Relaxed structures from a DFT study of atomic Cl adsorbed on Si-terminated Mo3Si(110) precovered with 8.9 O per nm²

They can include metastable forms and reference structures, such as a clean host or a free molecule. Learned potentials proposed many of the starting structures, and made any amorphous part.

A slab (Mo48O12Si24), relaxed in rev-vdW-DF2 with the first 32 atoms held:
84
Lattice="11.9807 0 0 -3.9936 11.2955 0 0 0 22.5" pbc="T T F"
Si 5.99 0 6
Si 9.984 1.412 6
Si 1.997 2.824 6
Si 5.99 4.236 6
Si -1.997 5.648 6
Si 1.997 7.06 6
Si 5.99 8.472 6
Si -1.997 9.884 6
Mo 0.499 0.706 6.865
Mo 3.494 0.706 6.865
Mo -0.499 3.53 6.865
Mo 8.486 3.53 6.865
Mo 4.493 6.354 6.865
Mo 7.488 6.354 6.865
Mo 0.499 9.178 6.865
Mo 3.494 9.178 6.865
Mo 7.987 0.706 7.729
Mo 5.99 2.118 7.729
Mo 3.994 3.53 7.729
Mo 1.997 4.942 7.729
Mo 0 6.354 7.729
Mo -1.997 7.766 7.729
Mo 7.987 9.178 7.729
Mo 5.99 10.589 7.729
Mo 1.498 2.118 8.594
Mo 10.483 2.118 8.594
Mo 6.489 4.942 8.594
Mo 9.485 4.942 8.594
Mo 2.496 7.766 8.594
Mo 5.491 7.766 8.594
Mo -1.498 10.589 8.594
Mo 1.498 10.589 8.594
Si 4.014 1.423 9.433
Si 0.008 0.017 9.458
Si 7.989 2.824 9.454
Si 0.007 4.228 9.47
Si 4.004 5.646 9.471
Si 7.974 7.053 9.495
Si -0.004 8.453 9.453
Si 3.978 9.873 9.454
Mo 9.476 0.634 10.291
Mo 6.565 0.746 10.326
Mo 2.56 3.558 10.34
Mo 1.493 6.289 10.335
Mo -1.45 6.371 10.339
Mo -2.511 9.11 10.309
Mo 6.537 9.23 10.35
Mo 5.486 3.458 10.356
Mo 9.906 3.515 11.15
Mo -0.066 10.672 11.12
Mo 1.963 0.777 11.153
Mo -0.058 2.172 11.2
Mo 7.923 4.979 11.199
Mo 5.881 6.403 11.195
Mo 3.887 7.835 11.171
Mo 1.856 9.221 11.168
Mo 4.32 10.584 12.078
Mo 7.515 10.635 12.137
Mo 7.54 2.006 12.228
Mo 4.528 2.089 12.181
Mo 0.498 4.959 12.188
Mo 3.487 4.967 12.18
Mo -0.57 7.794 12.184
Mo 8.493 7.82 12.202
Si 9.974 1.344 12.705
Si 6.136 4.222 12.745
Si 2.07 7.08 12.744
Si 5.975 8.459 12.727
Si -2.022 10.047 12.687
Si 1.816 11.267 12.738
Si 2.026 2.667 12.771
Si 9.964 5.425 12.783
O 4.441 8.792 13.236
O 0.542 3.142 13.282
O 5.248 5.511 13.254
O 8.485 5.967 13.271
O 1.193 8.357 13.273
O 7.215 0.303 13.606
O 6.096 2.817 13.616
O 3.361 3.229 13.58
O 2.036 5.671 13.611
O -0.723 6.078 13.587
O -1.946 8.616 13.573
O 7.263 8.988 13.622

A slab (Mo48O12Si24), relaxed in rev-vdW-DF2 with the first 32 atoms held:
84
Lattice="11.9807 0 0 -3.9936 11.2955 0 0 0 22.5" pbc="T T F"
Si 5.99 0 6
Si 9.984 1.412 6
Si 1.997 2.824 6
Si 5.99 4.236 6
Si -1.997 5.648 6
Si 1.997 7.06 6
Si 5.99 8.472 6
Si -1.997 9.884 6
Mo 0.499 0.706 6.865
Mo 3.494 0.706 6.865
Mo -0.499 3.53 6.865
Mo 8.486 3.53 6.865
Mo 4.493 6.354 6.865
Mo 7.488 6.354 6.865
Mo 0.499 9.178 6.865
Mo 3.494 9.178 6.865
Mo 7.987 0.706 7.729
Mo 5.99 2.118 7.729
Mo 3.994 3.53 7.729
Mo 1.997 4.942 7.729
Mo 0 6.354 7.729
Mo -1.997 7.766 7.729
Mo 7.987 9.178 7.729
Mo 5.99 10.589 7.729
Mo 1.498 2.118 8.594
Mo 10.483 2.118 8.594
Mo 6.489 4.942 8.594
Mo 9.485 4.942 8.594
Mo 2.496 7.766 8.594
Mo 5.491 7.766 8.594
Mo -1.498 10.589 8.594
Mo 1.498 10.589 8.594
Si 4.005 1.42 9.44
Si 7.993 2.839 9.475
Si -0.001 4.226 9.475
Si 3.988 5.656 9.467
Si 7.994 7.06 9.464
Si 0.014 8.463 9.453
Si 3.987 9.873 9.476
Si 7.983 11.279 9.457
Mo 9.462 0.641 10.336
Mo 6.544 0.744 10.304
Mo 5.479 3.461 10.315
Mo 2.568 3.572 10.307
Mo -1.441 6.389 10.326
Mo -2.492 9.108 10.298
Mo 1.464 6.28 10.363
Mo 6.548 9.208 10.37
Mo 1.936 0.754 11.148
Mo 5.908 6.403 11.147
Mo -0.073 10.68 11.135
Mo -0.061 2.135 11.171
Mo 9.906 3.569 11.193
Mo 7.92 5.035 11.186
Mo 3.897 7.824 11.187
Mo 1.875 9.245 11.177
Mo 4.477 2.139 12.179
Mo 7.424 2.18 12.171
Mo 0.51 4.901 12.218
Mo 3.507 4.93 12.182
Mo 8.509 7.803 12.185
Mo -0.551 7.886 12.154
Mo 7.503 10.52 12.209
Mo 4.358 10.613 12.156
Si 5.828 0.047 12.715
Si 10.106 1.438 12.749
Si 1.856 2.81 12.694
Si 5.932 4.39 12.711
Si -1.943 5.582 12.714
Si 2.065 7.074 12.73
Si -2.031 10.044 12.714
Si 5.948 8.272 12.789
O 4.45 8.796 13.247
O 9.176 2.703 13.257
O 8.538 5.942 13.267
O 1.214 8.375 13.257
O 7.233 0.441 13.562
O 6.024 2.957 13.582
O 3.259 3.18 13.555
O 2.078 5.664 13.605
O -0.63 6.102 13.576
O -1.931 8.603 13.585
O 7.264 8.834 13.62
O 6.015 11.292 13.556

A slab (Mo48O12Si24), relaxed in rev-vdW-DF2 with the first 32 atoms held:
84
Lattice="11.9807 0 0 -3.9936 11.2955 0 0 0 22.5" pbc="T T F"
Si 5.99 0 6
Si 9.984 1.412 6
Si 1.997 2.824 6
Si 5.99 4.236 6
Si -1.997 5.648 6
Si 1.997 7.06 6
Si 5.99 8.472 6
Si -1.997 9.884 6
Mo 0.499 0.706 6.865
Mo 3.494 0.706 6.865
Mo -0.499 3.53 6.865
Mo 8.486 3.53 6.865
Mo 4.493 6.354 6.865
Mo 7.488 6.354 6.865
Mo 0.499 9.178 6.865
Mo 3.494 9.178 6.865
Mo 7.987 0.706 7.729
Mo 5.99 2.118 7.729
Mo 3.994 3.53 7.729
Mo 1.997 4.942 7.729
Mo 0 6.354 7.729
Mo -1.997 7.766 7.729
Mo 7.987 9.178 7.729
Mo 5.99 10.589 7.729
Mo 1.498 2.118 8.594
Mo 10.483 2.118 8.594
Mo 6.489 4.942 8.594
Mo 9.485 4.942 8.594
Mo 2.496 7.766 8.594
Mo 5.491 7.766 8.594
Mo -1.498 10.589 8.594
Mo 1.498 10.589 8.594
Si 4.008 1.409 9.463
Si 7.984 2.841 9.45
Si -0.006 4.21 9.467
Si 3.98 5.643 9.463
Si 8.002 7.056 9.463
Si -0.003 8.489 9.45
Si 3.987 9.857 9.467
Si 7.974 11.291 9.463
Mo 9.453 0.63 10.322
Mo 6.556 0.736 10.313
Mo 5.489 3.477 10.297
Mo 1.465 6.278 10.322
Mo -1.431 6.383 10.313
Mo -2.498 9.125 10.297
Mo 2.561 3.546 10.377
Mo 6.554 9.193 10.378
Mo 1.931 0.739 11.143
Mo 9.876 3.55 11.13
Mo 5.924 6.386 11.143
Mo 1.889 9.198 11.13
Mo -0.099 2.123 11.191
Mo 7.978 5.078 11.23
Mo 3.895 7.771 11.191
Mo -0.009 10.726 11.23
Mo 7.438 2.253 12.096
Mo 0.431 4.877 12.148
Mo -0.55 7.901 12.096
Mo 4.425 10.524 12.148
Mo 4.546 2.133 12.184
Mo 3.489 4.855 12.23
Mo 8.539 7.781 12.184
Mo 7.483 10.503 12.23
Si 9.972 1.371 12.702
Si 5.944 4.387 12.725
Si 1.985 7.018 12.702
Si -2.044 10.035 12.725
Si 1.983 2.557 12.801
Si -1.782 5.615 12.753
Si 5.976 8.206 12.802
Si 2.212 11.262 12.752
O 4.644 0.263 13.241
O 9.188 2.726 13.225
O 0.483 3.075 13.246
O 8.637 5.91 13.241
O 1.201 8.373 13.225
O 4.476 8.723 13.248
O 6.084 2.937 13.585
O 3.287 3.156 13.628
O 1.985 5.619 13.593
O -1.903 8.585 13.585
O 7.28 8.804 13.628
O 5.979 11.267 13.593

A slab (ClMo48O12Si24), relaxed in rev-vdW-DF2 with the first 32 atoms held:
85
Lattice="11.9807 0 0 -3.9936 11.2955 0 0 0 22.5" pbc="T T F"
Si 5.99 0 6
Si 9.984 1.412 6
Si 1.997 2.824 6
Si 5.99 4.236 6
Si -1.997 5.648 6
Si 1.997 7.06 6
Si 5.99 8.472 6
Si -1.997 9.884 6
Mo 0.499 0.706 6.865
Mo 3.494 0.706 6.865
Mo -0.499 3.53 6.865
Mo 8.486 3.53 6.865
Mo 4.493 6.354 6.865
Mo 7.488 6.354 6.865
Mo 0.499 9.178 6.865
Mo 3.494 9.178 6.865
Mo 7.987 0.706 7.729
Mo 5.99 2.118 7.729
Mo 3.994 3.53 7.729
Mo 1.997 4.942 7.729
Mo 0 6.354 7.729
Mo -1.997 7.766 7.729
Mo 7.987 9.178 7.729
Mo 5.99 10.589 7.729
Mo 1.498 2.118 8.594
Mo 10.483 2.118 8.594
Mo 6.489 4.942 8.594
Mo 9.485 4.942 8.594
Mo 2.496 7.766 8.594
Mo 5.491 7.766 8.594
Mo -1.498 10.589 8.594
Mo 1.498 10.589 8.594
Si 3.989 5.635 9.449
Si 4.002 1.408 9.456
Si 7.998 2.833 9.472
Si -0.005 4.232 9.487
Si 7.991 7.059 9.453
Si 0.015 8.491 9.476
Si 3.987 9.883 9.482
Si 7.974 11.288 9.453
Mo 6.54 0.751 10.336
Mo 5.479 3.467 10.304
Mo 2.563 3.564 10.306
Mo 1.475 6.286 10.345
Mo -1.449 6.403 10.322
Mo -2.505 9.115 10.299
Mo 6.557 9.209 10.307
Mo 9.45 0.634 10.377
Mo 1.906 0.735 11.133
Mo 5.887 6.389 11.137
Mo -0.074 2.139 11.169
Mo 9.894 3.585 11.187
Mo 7.907 5.047 11.173
Mo 3.899 7.782 11.156
Mo 1.913 9.175 11.233
Mo -0.072 10.69 11.18
Mo 3.476 4.944 12.148
Mo -0.537 7.881 12.141
Mo 4.422 2.167 12.175
Mo 7.432 2.269 12.157
Mo 0.534 4.976 12.164
Mo 8.422 7.801 12.163
Mo 7.495 10.529 12.181
Mo 4.52 10.574 12.226
Si 1.82 2.804 12.701
Si 5.903 4.387 12.712
Si -1.949 5.612 12.704
Si 5.82 8.437 12.7
Si -2.053 10.007 12.716
Si 2.047 11.273 12.708
Si 10.143 1.487 12.783
O 9.182 2.75 13.248
O 1.199 8.373 13.164
O 4.53 0.308 13.258
O 8.527 5.957 13.258
Si 2.53 7.361 13.29
O 2.066 5.756 13.488
O -0.616 6.138 13.537
O 10.076 0.042 13.599
O 7.358 0.495 13.566
O 5.995 2.946 13.576
O 3.196 3.194 13.574
O -1.977 8.559 13.568
O 7.206 8.816 13.574
Cl 3.429 7.869 15.098

A slab (ClMo48O12Si24), relaxed in rev-vdW-DF2 with the first 32 atoms held:
85
Lattice="11.9807 0 0 -3.9936 11.2955 0 0 0 22.5" pbc="T T F"
Si 5.99 0 6
Si 9.984 1.412 6
Si 1.997 2.824 6
Si 5.99 4.236 6
Si -1.997 5.648 6
Si 1.997 7.06 6
Si 5.99 8.472 6
Si -1.997 9.884 6
Mo 0.499 0.706 6.865
Mo 3.494 0.706 6.865
Mo -0.499 3.53 6.865
Mo 8.486 3.53 6.865
Mo 4.493 6.354 6.865
Mo 7.488 6.354 6.865
Mo 0.499 9.178 6.865
Mo 3.494 9.178 6.865
Mo 7.987 0.706 7.729
Mo 5.99 2.118 7.729
Mo 3.994 3.53 7.729
Mo 1.997 4.942 7.729
Mo 0 6.354 7.729
Mo -1.997 7.766 7.729
Mo 7.987 9.178 7.729
Mo 5.99 10.589 7.729
Mo 1.498 2.118 8.594
Mo 10.483 2.118 8.594
Mo 6.489 4.942 8.594
Mo 9.485 4.942 8.594
Mo 2.496 7.766 8.594
Mo 5.491 7.766 8.594
Mo -1.498 10.589 8.594
Mo 1.498 10.589 8.594
Si 4.015 1.416 9.433
Si 0.014 8.459 9.445
Si 7.983 11.285 9.448
Si 7.989 2.835 9.489
Si 0.002 4.224 9.471
Si 3.987 5.668 9.467
Si 7.984 7.054 9.47
Si 3.997 9.886 9.457
Mo 6.538 0.737 10.322
Mo 9.472 0.653 10.332
Mo 2.576 3.551 10.299
Mo -1.435 6.386 10.326
Mo -2.488 9.096 10.299
Mo 5.479 3.469 10.355
Mo 1.463 6.287 10.366
Mo 6.563 9.217 10.366
Mo 1.947 0.731 11.106
Mo -0.083 10.654 11.116
Mo -0.019 2.144 11.174
Mo 9.931 3.564 11.202
Mo 7.931 5.027 11.193
Mo 5.911 6.43 11.171
Mo 3.91 7.89 11.162
Mo 1.879 9.246 11.17
Mo 3.51 5.062 12.024
Mo -0.537 7.874 12.149
Mo 4.382 10.612 12.15
Mo 4.481 2.053 12.166
Mo 7.459 2.097 12.207
Mo 0.605 4.901 12.24
Mo 8.527 7.797 12.195
Mo 7.542 10.541 12.207
Si 5.84 0.006 12.731
Si 1.948 2.796 12.693
Si 6.044 4.253 12.725
Si -1.909 5.553 12.718
Si -2.006 10.036 12.719
Si 10.167 1.446 12.763
Si 2.093 7.099 12.757
Si 5.993 8.364 12.751
O 5.2 5.574 13.227
O 4.476 8.78 13.243
O 9.204 2.681 13.274
O 8.562 5.93 13.253
O 1.224 8.394 13.263
O 7.251 0.382 13.583
O 6 2.877 13.631
O 2.122 5.688 13.626
O -0.601 6.085 13.577
O -1.92 8.586 13.584
O 7.301 8.857 13.631
O 6.038 11.292 13.551
Cl 2.935 2.148 14.507

A slab (ClMo48O12Si24), relaxed in rev-vdW-DF2 with the first 32 atoms held:
85
Lattice="11.9807 0 0 -3.9936 11.2955 0 0 0 22.5" pbc="T T F"
Si 5.99 0 6
Si 9.984 1.412 6
Si 1.997 2.824 6
Si 5.99 4.236 6
Si -1.997 5.648 6
Si 1.997 7.06 6
Si 5.99 8.472 6
Si -1.997 9.884 6
Mo 0.499 0.706 6.865
Mo 3.494 0.706 6.865
Mo -0.499 3.53 6.865
Mo 8.486 3.53 6.865
Mo 4.493 6.354 6.865
Mo 7.488 6.354 6.865
Mo 0.499 9.178 6.865
Mo 3.494 9.178 6.865
Mo 7.987 0.706 7.729
Mo 5.99 2.118 7.729
Mo 3.994 3.53 7.729
Mo 1.997 4.942 7.729
Mo 0 6.354 7.729
Mo -1.997 7.766 7.729
Mo 7.987 9.178 7.729
Mo 5.99 10.589 7.729
Mo 1.498 2.118 8.594
Mo 10.483 2.118 8.594
Mo 6.489 4.942 8.594
Mo 9.485 4.942 8.594
Mo 2.496 7.766 8.594
Mo 5.491 7.766 8.594
Mo -1.498 10.589 8.594
Mo 1.498 10.589 8.594
Si 3.994 5.629 9.446
Si 7.99 7.058 9.441
Si 11.965 0.021 9.461
Si 4.009 1.405 9.466
Si 7.995 2.829 9.455
Si 0.004 4.238 9.481
Si 0.012 8.497 9.485
Si 3.992 9.879 9.467
Mo 6.556 0.737 10.34
Mo 5.501 3.46 10.304
Mo 1.494 6.3 10.325
Mo -1.447 6.4 10.329
Mo -2.508 9.117 10.307
Mo 6.559 9.213 10.293
Mo 9.434 0.637 10.379
Mo 2.568 3.56 10.352
Mo 1.939 0.748 11.149
Mo 5.892 6.384 11.119
Mo 3.942 7.804 11.148
Mo -0.068 2.188 11.184
Mo 9.869 3.581 11.158
Mo 7.887 5.03 11.157
Mo 1.933 9.154 11.246
Mo -0.057 10.683 11.2
Mo 0.476 4.985 12.118
Mo 8.397 7.778 12.128
Mo 7.501 10.614 12.089
Mo 4.529 2.153 12.191
Mo 7.449 2.255 12.155
Mo 3.504 4.934 12.163
Mo -0.537 7.828 12.162
Mo 4.581 10.537 12.253
Si 10.085 1.459 12.748
Si 5.928 4.388 12.728
Si -1.972 5.588 12.705
Si 5.98 8.438 12.691
Si -2.115 9.992 12.726
Si 2.097 11.228 12.718
Si 1.987 2.623 12.792
O 9.221 2.771 13.243
O 8.501 5.969 13.23
O 1.219 8.343 13.164
O 4.579 0.28 13.259
O 0.509 3.17 13.255
Si 2.551 7.332 13.279
O 2.051 5.733 13.444
O 10.126 0.054 13.625
O 7.397 0.472 13.58
O 6.048 2.944 13.591
O 3.288 3.226 13.608
O -0.656 6.124 13.557
O -1.971 8.555 13.577
Cl 3.432 7.799 15.099

A slab (ClMo48O12Si24), relaxed in rev-vdW-DF2 with the first 32 atoms held:
85
Lattice="11.9807 0 0 -3.9936 11.2955 0 0 0 22.5" pbc="T T F"
Si 5.99 0 6
Si 9.984 1.412 6
Si 1.997 2.824 6
Si 5.99 4.236 6
Si -1.997 5.648 6
Si 1.997 7.06 6
Si 5.99 8.472 6
Si -1.997 9.884 6
Mo 0.499 0.706 6.865
Mo 3.494 0.706 6.865
Mo -0.499 3.53 6.865
Mo 8.486 3.53 6.865
Mo 4.493 6.354 6.865
Mo 7.488 6.354 6.865
Mo 0.499 9.178 6.865
Mo 3.494 9.178 6.865
Mo 7.987 0.706 7.729
Mo 5.99 2.118 7.729
Mo 3.994 3.53 7.729
Mo 1.997 4.942 7.729
Mo 0 6.354 7.729
Mo -1.997 7.766 7.729
Mo 7.987 9.178 7.729
Mo 5.99 10.589 7.729
Mo 1.498 2.118 8.594
Mo 10.483 2.118 8.594
Mo 6.489 4.942 8.594
Mo 9.485 4.942 8.594
Mo 2.496 7.766 8.594
Mo 5.491 7.766 8.594
Mo -1.498 10.589 8.594
Mo 1.498 10.589 8.594
Si 4.004 1.417 9.441
Si 3.974 9.878 9.447
Si 0.017 0.026 9.47
Si 7.975 2.828 9.46
Si 0.016 4.227 9.455
Si 4.01 5.645 9.458
Si 7.992 7.059 9.481
Si -0.001 8.456 9.452
Mo 9.47 0.648 10.298
Mo 6.557 0.756 10.313
Mo 2.565 3.56 10.335
Mo 1.501 6.279 10.332
Mo -1.434 6.364 10.335
Mo -2.489 9.115 10.349
Mo 6.551 9.22 10.328
Mo 5.484 3.453 10.372
Mo 9.921 3.543 11.109
Mo 3.899 7.817 11.142
Mo -0.031 10.673 11.129
Mo 1.958 0.768 11.18
Mo -0.068 2.212 11.204
Mo 7.937 4.998 11.202
Mo 5.902 6.409 11.182
Mo 1.872 9.191 11.162
Mo 4.367 10.557 12.032
Mo 7.492 10.681 12.125
Mo 4.579 2.055 12.23
Mo 7.536 2.148 12.188
Mo 0.52 4.948 12.192
Mo 3.507 4.987 12.173
Mo -0.522 7.715 12.191
Mo 8.521 7.814 12.205
Si 9.959 1.334 12.738
Si 2.088 2.736 12.724
Si 6.115 4.269 12.746
Si 2.109 7.066 12.745
Si 6.015 8.464 12.706
Si 2.002 11.273 12.708
Si 9.977 5.39 12.795
Si -1.77 9.976 12.775
O 4.477 8.812 13.203
O -2.764 11.223 13.217
O 0.582 3.088 13.264
O 5.257 5.573 13.259
O 8.502 5.952 13.268
O 1.233 8.345 13.265
O 6.062 2.859 13.615
O 3.404 3.245 13.587
O 2.047 5.662 13.619
O -0.703 6.03 13.6
O -1.93 8.544 13.599
O 7.299 8.985 13.604
Cl 8.94 2.078 14.53

A slab (ClMo48O12Si24), relaxed in rev-vdW-DF2 with the first 32 atoms held:
85
Lattice="11.9807 0 0 -3.9936 11.2955 0 0 0 22.5" pbc="T T F"
Si 5.99 0 6
Si 9.984 1.412 6
Si 1.997 2.824 6
Si 5.99 4.236 6
Si -1.997 5.648 6
Si 1.997 7.06 6
Si 5.99 8.472 6
Si -1.997 9.884 6
Mo 0.499 0.706 6.865
Mo 3.494 0.706 6.865
Mo -0.499 3.53 6.865
Mo 8.486 3.53 6.865
Mo 4.493 6.354 6.865
Mo 7.488 6.354 6.865
Mo 0.499 9.178 6.865
Mo 3.494 9.178 6.865
Mo 7.987 0.706 7.729
Mo 5.99 2.118 7.729
Mo 3.994 3.53 7.729
Mo 1.997 4.942 7.729
Mo 0 6.354 7.729
Mo -1.997 7.766 7.729
Mo 7.987 9.178 7.729
Mo 5.99 10.589 7.729
Mo 1.498 2.118 8.594
Mo 10.483 2.118 8.594
Mo 6.489 4.942 8.594
Mo 9.485 4.942 8.594
Mo 2.496 7.766 8.594
Mo 5.491 7.766 8.594
Mo -1.498 10.589 8.594
Mo 1.498 10.589 8.594
Si 4.007 1.397 9.436
Si 7.984 11.285 9.45
Si 8.005 2.836 9.482
Si -0.004 4.236 9.47
Si 3.985 5.639 9.474
Si 7.982 7.053 9.467
Si 0.013 8.486 9.472
Si 4.003 9.895 9.46
Mo 6.557 0.755 10.338
Mo 2.55 3.531 10.293
Mo 5.481 3.47 10.325
Mo -1.44 6.402 10.328
Mo -2.503 9.112 10.308
Mo 6.566 9.21 10.314
Mo 9.48 0.641 10.362
Mo 1.475 6.287 10.377
Mo 1.917 0.742 11.123
Mo 3.931 7.849 11.139
Mo -0.018 2.162 11.151
Mo 9.927 3.569 11.203
Mo 7.919 5.035 11.185
Mo 5.892 6.409 11.18
Mo 1.929 9.258 11.182
Mo -0.094 10.67 11.173
Mo 4.382 2.133 12.111
Mo 3.434 4.902 12.113
Mo -0.539 7.901 12.146
Mo 7.488 2.178 12.179
Mo 0.627 4.912 12.219
Mo 8.433 7.794 12.175
Mo 7.513 10.53 12.189
Mo 4.543 10.597 12.206
Si 6.023 4.227 12.724
Si -1.917 5.586 12.704
Si 5.839 8.472 12.716
Si -2.055 10.006 12.735
Si 2.046 11.256 12.708
Si 10.242 1.507 12.81
Si 2.196 7.181 12.797
Si 1.941 2.714 12.855
O 4.519 0.317 13.216
O 5.173 5.53 13.236
O 8.544 5.935 13.237
O 1.201 8.421 13.242
O 9.232 2.732 13.264
O 10.097 0.054 13.598
O 7.365 0.448 13.579
O 5.941 2.833 13.602
O 2.116 5.742 13.611
O -0.592 6.092 13.551
O -1.972 8.54 13.571
O 7.228 8.828 13.591
Cl 1.544 2.461 14.907

A slab (Mo48O12Si24), relaxed in rev-vdW-DF2 with the first 32 atoms held:
84
Lattice="11.9807 0 0 -3.9936 11.2955 0 0 0 22.5" pbc="T T F"
Si 5.99 0 6
Si 9.984 1.412 6
Si 1.997 2.824 6
Si 5.99 4.236 6
Si -1.997 5.648 6
Si 1.997 7.06 6
Si 5.99 8.472 6
Si -1.997 9.884 6
Mo 0.499 0.706 6.865
Mo 3.494 0.706 6.865
Mo -0.499 3.53 6.865
Mo 8.486 3.53 6.865
Mo 4.493 6.354 6.865
Mo 7.488 6.354 6.865
Mo 0.499 9.178 6.865
Mo 3.494 9.178 6.865
Mo 7.987 0.706 7.729
Mo 5.99 2.118 7.729
Mo 3.994 3.53 7.729
Mo 1.997 4.942 7.729
Mo 0 6.354 7.729
Mo -1.997 7.766 7.729
Mo 7.987 9.178 7.729
Mo 5.99 10.589 7.729
Mo 1.498 2.118 8.594
Mo 10.483 2.118 8.594
Mo 6.489 4.942 8.594
Mo 9.485 4.942 8.594
Mo 2.496 7.766 8.594
Mo 5.491 7.766 8.594
Mo -1.498 10.589 8.594
Mo 1.498 10.589 8.594
Si 3.983 5.636 9.448
Si 7.976 11.284 9.448
Si 4.002 1.409 9.454
Si 8.001 2.836 9.473
Si -0.004 4.232 9.479
Si 7.995 7.057 9.454
Si 0.014 8.483 9.473
Si 3.989 9.88 9.479
Mo 6.541 0.755 10.331
Mo 5.482 3.468 10.303
Mo 2.563 3.557 10.311
Mo -1.446 6.403 10.331
Mo -2.505 9.115 10.303
Mo 6.556 9.205 10.311
Mo 9.455 0.636 10.37
Mo 1.468 6.284 10.37
Mo 1.901 0.735 11.136
Mo 5.895 6.383 11.136
Mo -0.076 2.139 11.165
Mo 9.905 3.588 11.194
Mo 7.907 5.041 11.178
Mo 3.919 7.786 11.166
Mo 1.917 9.236 11.194
Mo -0.08 10.689 11.178
Mo 4.43 2.155 12.169
Mo 7.436 2.255 12.158
Mo 0.523 4.924 12.213
Mo 3.498 4.877 12.182
Mo 8.425 7.803 12.17
Mo -0.551 7.903 12.158
Mo 7.491 10.526 12.181
Mo 4.516 10.571 12.213
Si 1.822 2.785 12.707
Si 5.925 4.37 12.721
Si -1.954 5.613 12.71
Si 5.817 8.434 12.706
Si -2.063 10.018 12.721
Si 2.04 11.262 12.71
Si 10.138 1.479 12.776
Si 2.151 7.127 12.775
O 4.529 0.31 13.264
O 9.183 2.743 13.25
O 8.523 5.959 13.265
O 1.196 8.389 13.251
O 10.076 0.04 13.599
O 7.359 0.469 13.565
O 6.012 2.922 13.578
O 3.208 3.166 13.58
O 2.088 5.688 13.599
O -0.629 6.117 13.564
O -1.975 8.571 13.578
O 7.202 8.815 13.58
